Simulation summary

AcRh [Cmcm, no. 63] was studied in PBE, where its mean atomic volume equals 26.2 Å^3/atom. Cd-doped GaSb (10^18.5 cm⁻³) grown at 520 °C with an anion share of 0.5 was studied in VASP (PBEsol with hybrid band edges), where its log10 hole carrier concentration (cm-3) equals 18.51, its log10 of the compensating charge density in cm⁻³ equals 14.09 and its solute supersaturation Δμ equals -0.322 eV.